Computed values

At the r2SCAN+rVV10 level, the band of the Mo-O stretch of O bonded to Mo and Si (mixed with the Si-O stretch of O bonded to Mo and Si; one mode per cell) at the reacting site before the step O-MoCl4* + AlEt3 → O-MoEtCl3* + AlEt2Cl (earlier: MoCl5 binds at O-H and loses Cl as HCl) on α-cristobalite SiO2(101) with 4.9 single silanols per nm² (1.6 nm² cell) shows a bond length averaged over the stretching bonds of 1.791 angstrom, an interatomic force constant along the bond axis, from the Cartesian Hessian of 28.7 eV/Å² and a weight of the assigned motion in the band of 54 %.